Simulation summary

bare (110) face of molybdenum, trimethylindium adsorbed on a full inhibitor layer of (dimethylamino)trimethylsilane (bound by SiMe3(NMe2) → SiC5H14N* + ½ H2; 2.0 per nm²), A = 1.54 nm² per cell; r2SCAN+rVV10; shortest indium–hydrogen distance, from the molecule to an inhibitor 2.68 Å; Δz of the precursor's In from the undisturbed layer's top heavy atom, positive above it 0.6 Å; Bader net charge of the adsorbate -0.03 e
an O vacancy with added N near the interface of amorphous HfO2 on amorphous In2O3, 1.3 Å into the amorphous In2O3 from interface 1; HISS (remark: one site in one model; a metastable level in HSE06; the glass itself may hold the carrier; includes a wider rearrangement of the stack; the same calculation in HSE06 missed its lab check); trap energy E_T − E_V for the +2/+1 transition, with respect to the a-In2O3 valence band 2.76 eV
gas-phase reaction CoCp(CO)(CNMe) → CoCp(CNMe) + CO, CNMe: methyl isocyanide; a collision-limit estimate on ωB97M(2)//PBE0-D3(BJ) (remark: not checked against measurements; far from the other functionals); log10 of an upper bound on the high-pressure rate constant in s⁻¹ at 200 °C -14.5; log10 of an upper bound on the high-pressure rate constant in s⁻¹ at 300 °C -8.8; log10 of an upper bound on the high-pressure rate constant in s⁻¹ at 400 °C -4.8
Ni–Ga pair (neutral atoms, isolated), lowest state found, impact parameter b = 0, vs. E_cm; scalar-relativistic CCSD(T) (remark: not checked against measurements); minimum internuclear distance at a collision energy of 1 eV 1.701 Å; minimum internuclear distance at a collision energy of 3 eV 1.602 Å; minimum internuclear distance at a collision energy of 10 eV 1.427 Å; minimum internuclear distance at a collision energy of 30 eV 1.226 Å; minimum internuclear distance at a collision energy of 100 eV 0.989 Å; minimum internuclear distance at a collision energy of 300 eV 0.772 Å
first reaction intermediate formed when H3PO4 breaks the Al-Sb bond of Al(OH)2(H2O)-SbH2 (a model cluster for AlSb) in water, 3 further explicit waters, etchant at 1 mol/L, a path on which the metal first binds the new group; at this point: with the bond whole and a new group other than water on the metal; B3LYP-D4/C-PCM; d(Al–Sb) for the bond to the leaving group 2.693 Å
Be-doped rock-salt MgO (4 Be replacing Mg in 16 formula units), 1 SQS cell, (111) film, biax. strain +1%, sp. gr. P1, a_pc ≤ b_pc ≤ c_pc; r2SCAN+rVV10 (remark: not checked against measurements; for one orientation of the dopants); unit-cell edge length a 4.166 Å; lattice parameter b 4.177 Å; c 4.201 Å; formula-unit volume 18.25 Å^3; maximum absolute deviation of the lattice angles α, β, γ from 90° 2.0 °
hydroxylated α-Al2O3(0001) (15.3 μ-OH nm⁻²) after F-for-OH substitution at 15.3 nm⁻², removal of one surface atom as AlF3(g), surface area of 1.37 nm² per cell; RPBE//r2SCAN+rVV10 (remark: not checked against measurements; an upper bound); energy of removal at the most favourable site found, using surface ligands where any are needed 2.34 eV
ZnInGaO4 (space group No. 160), Sc_In, μ_i = μ_i(pure element) for every species; r2SCAN with HSE06 band edges (remark: not checked against measurements); E_form (E_F at midgap) -4.68 eV; favored charge state for the Fermi level at the gap center 0.00 e
4H-SiC, Si_i, overall spin moment 0 μB when the defect charge is +4, 1 μB when it is +3, metastable arrangement when it is +3; r2SCAN meta-GGA (remark: one charge is never the lowest (negative U); an unsure charge correction; this method missed its lab check); E(+4/+3) - E_VBM 1.33 eV; E_CBM - E(+4/+3) 1.28 eV
single Co impurity atom in fluorosilicate glass (FSG) (SiOF) with 7% F, q = -1, midgap Fermi level, mean over the most stable site in each supercell; HSE06 on r2SCAN geometries (remark: not checked against measurements; the glass is a bond-switching model); solution energy relative to an isolated Co atom 1.59 eV
gas-phase reaction ZnCl(SH) → ZnCl + SH; ωB97M-V//PBE0-D3(BJ) (remark: not checked against measurements); bond dissociation enthalpy at 298 K 349.7 kJ/mol; Δ_rG (298 K, 1 bar) 309 kJ/mol; Δ_rG (500 K, 1 bar) 281 kJ/mol; Δ_rG (700 K, 1 bar) 252 kJ/mol
Br-adsorbed Si(100) (θ = 10.2 Br/nm², clean starting surface: p(2×2), buckled dimers), removal of one surface atom as SiBr3(g), surface area of 1.18 nm² per cell; r2SCAN+rVV10 (remark: not checked against measurements; a rebuilt layer, which a real surface needn't reach; an upper bound); energy of removal at the most favourable site found, using surface ligands where any are needed 2.44 eV